First-principles data

Zr2Pd2In (P4/mbm) / DFT-r2SCAN / lightness (L*): 78 / CIELAB a*: -2 / color parameter b*: 1 / CIELAB chroma C*: 2
AlTaMg2B8 (P6/mmm) / DFT-r2SCAN / lightness (L*): 73 / CIELAB a*: -2 / color parameter b*: 7 / CIELAB chroma C*: 8
GaNiLa2 (P21/m) / DFT-r2SCAN / lightness (L*): 78 / CIELAB a*: 0.00 / color parameter b*: 1 / CIELAB chroma C*: 1
Ni4BaAs2 (Cmmm) / DFT-r2SCAN / lightness (L*): 78 / CIELAB a*: -2 / color parameter b*: 6 / CIELAB chroma C*: 7
Ni2LaSb2 (P4/nmm) / DFT-r2SCAN / lightness (L*): 75 / CIELAB a*: -1 / color parameter b*: 7 / CIELAB chroma C*: 7
Y4CI5 (C2/m) / r²SCAN+rVV10 / lightness (L*): 54 / CIELAB a*: 6 / color parameter b*: 9 / CIELAB chroma C*: 11
La4IrPd (P21/m) / DFT-r2SCAN / lightness (L*): 78 / CIELAB a*: 1 / color parameter b*: 12 / CIELAB chroma C*: 12
Au2RhLa (I4/mmm) / DFT-r2SCAN / lightness (L*): 77 / CIELAB a*: 3 / color parameter b*: 2 / CIELAB chroma C*: 3
IrLa2Ge3 (P6/mmm) / DFT-r2SCAN / lightness (L*): 75 / CIELAB a*: 1 / color parameter b*: 6 / CIELAB chroma C*: 6
Cu2AgAl (Pmmn) / DFT-r2SCAN / lightness (L*): 88 / CIELAB a*: 2 / color parameter b*: 38 / CIELAB chroma C*: 38
Rh2Y3B2N3 (I4/mmm) / DFT-r2SCAN / lightness (L*): 64 / CIELAB a*: 3 / color parameter b*: 1 / CIELAB chroma C*: 3
La8GeP3Te4 (R-3m) / r²SCAN+rVV10 / lightness (L*): 59 / CIELAB a*: -6 / color parameter b*: -6 / CIELAB chroma C*: 9
Au4BaAs3 (P4/mmm) / DFT-r2SCAN / lightness (L*): 78 / CIELAB a*: -3 / color parameter b*: 0.00 / CIELAB chroma C*: 3
In2RuMgBa (P4/mmm) / DFT-r2SCAN / lightness (L*): 72 / CIELAB a*: 0.00 / color parameter b*: 1 / CIELAB chroma C*: 1
BaSrNiGa (R3m) / r²SCAN+rVV10 / lightness (L*): 80 / CIELAB a*: 2 / color parameter b*: 6 / CIELAB chroma C*: 7
Ca2AgGa3 (Cm) / DFT-r2SCAN / lightness (L*): 81 / CIELAB a*: -2 / color parameter b*: -1 / CIELAB chroma C*: 2
Rh5ZrSi (P4/mmm) / DFT-r2SCAN / lightness (L*): 77 / CIELAB a*: 3 / color parameter b*: -4 / CIELAB chroma C*: 5
Sn2In3IrCa3 (P-62m) / DFT-r2SCAN / lightness (L*): 79 / CIELAB a*: -4 / color parameter b*: 9 / CIELAB chroma C*: 10
Ir5PtS8 (F-43m) / DFT-r2SCAN / lightness (L*): 69 / CIELAB a*: -2 / color parameter b*: -2 / CIELAB chroma C*: 3
SnCuPt2 (P4/mmm) / DFT-r2SCAN / lightness (L*): 78 / CIELAB a*: 0.00 / color parameter b*: 3 / CIELAB chroma C*: 3
InPtAg2 (P4/mmm) / DFT-r2SCAN / lightness (L*): 79 / CIELAB a*: 2 / color parameter b*: 6 / CIELAB chroma C*: 6
MnTaHf (I4mm) / DFT-r2SCAN / lightness (L*): 78 / CIELAB a*: 4 / color parameter b*: -5 / CIELAB chroma C*: 7
Sn2AlBa2 (C2/m) / DFT-r2SCAN / lightness (L*): 73 / CIELAB a*: -2 / color parameter b*: 3 / CIELAB chroma C*: 4
SnNi5Ge (P4/mmm) / DFT-r2SCAN / lightness (L*): 81 / CIELAB a*: 0.00 / color parameter b*: 10 / CIELAB chroma C*: 10
Hg2RhMg2 (I4/mmm) / DFT-r2SCAN / lightness (L*): 86 / CIELAB a*: 0.00 / color parameter b*: 4 / CIELAB chroma C*: 4
La3Pd3Al8 (Immm) / DFT-r2SCAN / lightness (L*): 81 / CIELAB a*: 1 / color parameter b*: -1 / CIELAB chroma C*: 1
Al2AgPd9 (P4/mmm) / DFT-r2SCAN / lightness (L*): 84 / CIELAB a*: -1 / color parameter b*: 5 / CIELAB chroma C*: 5
CuRu2Zr3 (P4/mmm) / DFT-r2SCAN / lightness (L*): 77 / CIELAB a*: 0.00 / color parameter b*: 7 / CIELAB chroma C*: 7
ZrMn2Ni9 (P4/mmm) / DFT-r2SCAN / lightness (L*): 82 / CIELAB a*: -1 / color parameter b*: 1 / CIELAB chroma C*: 2
Pd2CaAs2 (I4/mmm) / DFT-r2SCAN / lightness (L*): 75 / CIELAB a*: 3 / color parameter b*: 6 / CIELAB chroma C*: 6
La2Zn5Ge (Cmcm) / DFT-r2SCAN / lightness (L*): 79 / CIELAB a*: 0.00 / color parameter b*: 0.00 / CIELAB chroma C*: 0.00
Mo2WV2 (C2/m) / DFT-r2SCAN / lightness (L*): 81 / CIELAB a*: 1 / color parameter b*: 0.00 / CIELAB chroma C*: 1